DFT results

Formula  Space group  Case  Method  Result
hexagonal FeIn₂Y₆  P6̄2m, hexagonal  substitutional gallium impurity at the indium site (GaIn), 1 in 6  LDA  density of states within about 0.4 eV of the Fermi energy 1.353 states/eV per atom; total spin magnetic moment of the cell 0.000 μB; max. atomic spin moment m_s 0.210 μB
hexagonal B₁₅CSc₈  P6̄m2, hexagonal  -  r2SCAN  density of states within about 0.4 eV of the Fermi energy 0.270 states/eV per atom